* gallium–osmium neutral-atom pair in isolation, lowest electronic state found, unrestricted calculation: scalar-relativistic MP2 (remark: unlike r2SCAN's) number of spin-up minus spin-down electrons with the atoms 1.5 Å apart 1
* an O vacancy in amorphous InGaZnO4 of low density (5.24 g/cm³), 29 sampled sites that can trap electrons, Fermi level at the conduction band minimum: HSE06 (relaxed in HSE06) (remark: a learned potential made the glass; not checked against measurements) fraction of sites for which q = 0 is the stable charge state 72 %, fraction of sites for which q = +2 is the stable charge state 28 %
* an isolated pair of neutral Sn and W atoms, lowest electronic state found, relative to the separate atoms: scalar-relativistic PBE0 (remark: not checked against measurements) interaction energy at a separation of 0.4 Å 8152.3 eV, interaction energy at a separation of 0.45 Å 5624.3 eV, interaction energy at a separation of 0.5 Å 3999.7 eV, interaction energy at a separation of 0.6 Å 2177.5 eV, interaction energy at a separation of 0.7 Å 1246.3 eV, interaction energy at a separation of 0.8 Å 732.0 eV
* an O vacancy in a stack of orthorhombic Hf0.5Zr0.5O2 between TiN(111) electrodes, 1.1 Å from the electrode's outer plane at interface 1, at a site bonded to 3 Ti + 1 Zr, 6.3×10¹³ per cm²: r2SCAN meta-GGA (remark: one site in one model) Bader electrons gained by the electrode from the defect 0.82, separation of the closest Zr–Ti pair of neighbours across the vacancy 2.96 Å
* the gas-phase abstraction Ga(C2H5)3 + H → Ga(C2H4)(C2H5)2 + H2: transition-state theory with Eckart tunneling on PW6B95-D3(BJ)//ωB97X-D3(BJ) log₁₀[k∞(100 °C)/(cm³ molec⁻¹ s⁻¹)] -12.2, log₁₀[k∞(200 °C)/(cm³ molec⁻¹ s⁻¹)] -11.9, log₁₀[k∞(300 °C)/(cm³ molec⁻¹ s⁻¹)] -11.7, log₁₀[k∞(400 °C)/(cm³ molec⁻¹ s⁻¹)] -11.5
* adlayer of tmm on Ru(0001), 1.02 nm² cell, tmm: trimethylenemethane: RPBE//rev-vdW-DF2 adlayer formation energy per adsorbate at 1.0/nm², with gaseous CH₄ and H₂ as reference states 3.77 eV, adlayer formation energy per adsorbate at 2.0/nm², with gaseous CH₄ and H₂ as reference states 3.94 eV, adlayer formation energy per adsorbate at 2.9/nm², with gaseous CH₄ and H₂ as reference states 4.16 eV, adlayer formation energy per adsorbate at 3.9/nm², with gaseous CH₄ and H₂ as reference states 4.61 eV
* OH-terminated amorphous Al₂O₃ (7.2 OH nm⁻²), reaction O-H* + MoO2Cl2 → O-MoO2Cl* + HCl at a full inhibitor layer of 1-octanethiol (bound by OctSH + OH* → C8H17S* + H2O; 4.5 per nm²), less one molecule per cell,, 1.11 nm² supercell: HSE06-D3(BJ)//r²SCAN+rVV10 (remark: not checked against measurements; one patch of a glass that a learned potential made; the slab has a lower form) transition-state level, with the zero of energy at the separated reactants -0.25 eV, ΔE‡ (from the adsorbed state) 1.08 eV, E(separated products) − E(separated reactants) -0.02 eV
* In4AsP3 [P-43m], interstitial Ru, an ordered alloy: DD-RSH-CAM (remark: a lower state may be missing; a charge may not be stable; this method missed its lab check) most positive thermodynamically stable charge state 2 e
* gas-phase dissociation SnEt2Cl → SnEt2 + Cl: ωB97M-V//ωB97X-D3(BJ) (remark: not checked against measurements) bond dissociation energy at 0 K 3.09 eV
* gaseous Co(thd)2, thd: 2,2,6,6-tetramethyl-3,5-heptanedionato: ωB97M(2)//PBE0-D3(BJ) energy of the doublet relative to the quartet 1.3 kJ/mol
* gas-phase reaction SiF3CH3 → CH3 + SiF3: a collision-limit estimate on CCSD(T)//PBE0-D3(BJ) with Lindemann falloff (remark: not checked against measurements) upper bound on the rate constant as log10(k/s⁻¹), 300 °C, 100 Pa N₂ -20.3
* magnesium–yttrium neutral-atom pair in isolation, lowest electronic state found, unrestricted calculation: scalar-relativistic MP2 (remark: unlike r2SCAN's) number of spin-up minus spin-down electrons with the atoms 1.6 Å apart 1, number of spin-up minus spin-down electrons with the atoms 2.8 Å apart 1
* copper dialuminide (CuAl₂) [I4/mcm], (310) surface plane, outer planes as cut: Cu2/Al/Al/Al at depths of 0.0/0.3/0.4/1.6 Å, axes: 6.0 × 6.0 × 4.9 Å: rev-vdW-DF2 (remark: not checked against measurements) WF 4.37 eV
* interstitial Ca in amorphous AlN, EF = (E_VBM + E_CBM)/2: r²SCAN+rVV10 on r²SCAN geometries (remark: not checked against measurements; a learned potential made the glass) lowest-energy charge state 2 e
* the gas-phase dissociation MnCpF⁻ → MnF⁻ + Cp: ωB97M-V//ωB97X-D3(BJ) (remark: not checked against measurements; a ground state's spin is unsure; the ion may have a lower form) ΔE of dissociation at 0 K 2.16 eV
* reaction Ir(EtCp)(chd)* → Ir(EtCp)* + chd* on Ir(211), chd: 1,3-cyclohexadiene: RPBE//rev-vdW-DF2 (remark: this method puts whole depositions too far uphill) energy change of the surface reaction, each species adsorbed on its own -1.82 eV
* Si0.5Ge0.5(100)-(2×1), with one H on each dimer atom, methylsilane adsorbed, 1.22 nm² cell, gas at 10 Pa: transition-state theory on r²SCAN+rVV10 (remark: not checked against measurements; one random arrangement of the alloy) common logarithm of the fraction of sites occupied by the intact molecule at equilibrium at 250 °C, disregarding reactions -9.0
* stack of SiO2 on Si(001) (model 4), at interface 2: HSE06 hybrid DFT (remark: one small model of the interface; this method missed its lab check) valence band offset of silicon with amorphous SiO₂, as VBM of silicon minus VBM of the amorphous SiO₂ 3.94 eV, conduction band edge offset between Si and amorphous SiO₂ (positive when the Si edge is lower) 2.40 eV
* the fcc Cu(111) / 1 atomic plane of hcp Ru(0001) / fcc Cu(111) junction, listed from the bottom up, coherent, strained by up to 6.5%, close-packed rows parallel, the two leads aligned: r2SCAN meta-GGA (remark: an idealized interface) Bader charge per area on the lower Cu (positive = electron loss) 0.8 e/nm², net charge per unit area of the Ru from Bader analysis -1.6 e/nm², net sheet charge density of the upper Cu (Bader partitioning) 0.8 e/nm²
* amorphous indium-zinc oxide (1:1 In:Zn), O atom (bonded to 3 In and 1 Zn; to 3 In without the defect; 2.57 Å from the defect) at interstitial H (charge -1; as H on metal; nearest metals In at 1.8 Å, In at 2.0 Å, In at 2.9 Å, In at 2.9 Å and In at 3.0 Å): r2SCAN meta-GGA (remark: such values missed their lab check; a learned potential made the glass; usually not the lowest form at this charge) NQCC C_Q for ¹⁷O 2.15 MHz, quadrupole asymmetry parameter η 0.56
* H(ads) on bare Pd(111), atomic adsorption, 0.95 adsorbates per nm²: r²SCAN+rVV10 (remark: this method missed its lab check) binding energy to the surface (negative if bound) -3.03 eV, adsorption energy per half H₂ molecule consumed, free H₂ as reference -0.70 eV
* polar orthorhombic HfO₂ (space group 29) with cation-site Ba at 6.25% and compensating O vacancies on 3.12% of the O sublattice, (001) thin film under 0% epitaxial strain, equal biaxial, one Hf₃₀Ba₂O₆₂ SQS supercell, single-domain, Cartesian 1 along the longest lattice vector of the polar cell, 3 along +P with fluorite as the zero of polarization: DFT-LDA (remark: not checked against measurements) stiffness matrix element C44 91 GPa, stiffness matrix element C55 87 GPa, stiffness matrix element C66 114 GPa
* Mg substituting for one Mo atom in the outermost plane of stepped Mo(321): r²SCAN+rVV10 on rescaled rev-vdW-DF2 geometries (remark: the same calculation in rev-vdW-DF2 missed its lab check on pure metals) formation energy of substitutional Mg on the Mo site (referenced to the elemental solids) -0.82 eV, E_seg (vs. equivalent site 4.0 Å deep, negative when this site is preferred) -1.68 eV
* free-standing (1̄01) slab of monoclinic (P21/c) Hf₀.₅Zr₀.₅O₂ with 8 cation layers, cations ordered in alternating Hf and Zr planes, 5 H₂O per surface, in-plane cell area 35 Å²: r²SCAN on r²SCAN+rVV10 geometries (remark: not checked against measurements; some molecules are loosely bound and turn easily; sensitive to the arrangement of H) absolute difference in E_vac between the top and bottom surfaces 0.00 eV